DFT results

Formula & Space group & System & Method & Remark & Result \\
\hline
Mo2C & Pbcn & V migration by the vacancy mechanism, on Mo's site, paired with a vacancy of Mo, axes a < c < b & PBEsol on r²SCAN geometries & not checked against measurements; a structure wasn't relaxed in its final electronic state & impurity–vacancy binding energy (positive if attractive) -0.01 eV \\
K on Nb's site in amorphous NbN & - & mean over sites & r²SCAN & a learned potential made the glass & Bader charge of K 0.62 e; K Bader volume 13.1 Å^3; μ(K) 0 μB; d_min(K–X), X = any neighbouring atom 2.38 Å \\
wurtzite AlN & P63mc & interstitial Al, net spin 1 μB at charge 0 and 0 μB at charge -1, in a metastable form at charge 0 & DD-r²SCAN & such barriers missed their lab check, and real ones can be far lower & electron capture barrier Eb (classical, CCD, initial charge state q = 0) 0.00 eV; Eb (Marcus), electron capture, q = 0 0.00 eV \\
HfSi₂ & Cmcm, No. 63 & freestanding 1.18-nm-thick (110)-oriented thin film, 20 atomic planes thick, silicon outermost on each side, initially 0.38 Å from the silicon plane beneath, conduction along [11̄0] at 300 K & r²SCAN & not checked against measurements & G_ball/W 3.17 G₀/nm; conductance per unit cross-section in the ballistic limit 0.208 ×10¹⁵ S/m²; ballistic conductance per area normalized to the bulk value 0.855; conductivity normalised by its bulk value at the same constant τ 0.552 \\
alpha-quartz O₂Si & P3₂21, No. 154 & C_O–Liᵢ, spin-polarized, total moment 0 μB at charge state +3 and 1 μB at charge state +2 & DD-r²SCAN & the same atoms are lower as another defect; one charge is never the lowest (negative U); the pair isn't bound at some charges; an unsure charge correction; such values missed their lab check & relaxation energy in charge state +3, from the equilibrium geometry of charge state +2 1.57 eV; Huang–Rhys factor in charge state +3, starting from the geometry of charge state +2 22; accepting-mode phonon energy ħΩ for charge state +3, along the +3/+2 configuration coordinate 63 meV; relaxation energy in charge state +2, from the equilibrium geometry of charge state +3 1.61 eV; Huang–Rhys factor in charge state +2, starting from the geometry of charge state +3 22; accepting-mode phonon energy ħΩ for charge state +2, along the +3/+2 configuration coordinate 67 meV \\
surface reaction BH₂OC(CF₃)(CHC(CF₃)(O))(ads) → hfac(ads) + BH₂(ads) on Rh(100) & - & hfac: hexafluoroacetylacetonate & harmonic transition-state theory on RPBE//rev-vdW-DF2 & a lower, chelated state may have been missed & log10 of the forward rate constant in s⁻¹ at 200 °C 6.1; log10 of the forward rate constant in s⁻¹ at 300 °C 7.3; log10 of the forward rate constant in s⁻¹ at 400 °C 8.1 \\
4-atom Sn nanocluster on adsorbate-free beta-Si₃N₄(0001) & - & unreacted with the surface & HSE06+D3(BJ)//r²SCAN+rVV10 & the same calculation in r2SCAN+rVV10 missed its lab check; the surface is metastable, as it has a lower form & energy change on going from the flat-lying to the heaped or upright form 1.25 eV \\
monoclinic HfO2 & P21/c & La on Hf's site next to interstitial Cu, charge +1, spin 1/2, about C1 symmetry, nucleus: O with 1 Cu at 1.91 Å, 2 Hf at 2.06 to 2.17 Å and 1 La at 2.34 Å, 1.91 Å from the atom with the most spin & r²SCAN on HSE06 geometries & in a test radical the isotropic part was over 25% off the all-electron value & isotropic ¹⁷O HFCC -42.3 MHz; ¹⁷O anisotropic hfi parameter (A∥ − a)/2 -17.7 MHz \\